compound & symmetry & case & experiment & method & remark & result \\
\hline
LiAu$_{5}$Al & #123 & - & - & r2SCAN+SOC & - & V/N 17.1 Å3/atom \\
CsCl-type BaTe & - & -1.5% equibiaxial strain in (001), other strain components zero & - & PBEsol & - & calculated E$_{g}$^dir 0.793 eV \\
Mo$_{3}$WN$_{4}$ & #187 & under uniaxial strain of +0.8% in the [11$\bar{2}$0] direction & - & r2SCAN & - & V/N 10.2 Å3/atom \\
10H-SiC & #156 & P = 12 GPa & SiC (3C) at ambient pressure: band gap 2.3 eV (indirect; same value listed for 0 K and room temperature) & HSE06 & - & calculated bandgap 2.94 eV \\
FeSi2 & Fm-3m & +1% biaxial strain in the (111) plane & - & HSE06 & without LO-TO splitting & highest Γ-point phonon frequency 329 cm^-1 \\
Ca2WO5 & C2 & - & - & TASK & doubtful & conduction-band effective mass 2.90 m_e \\
Zr$_{4}$NiCu & #97 & - & - & MACE-MPA-0 (machine-learned potential) & - & minimum optical phonon frequency ω$_{min}$ at the Γ point (imaginary modes negative) 73.79 cm^-1 \\
Rh3Al & I4/mmm & on the lattice of Ag3Al & - & HSE06 & - & calculated bandgap 0.00 eV \\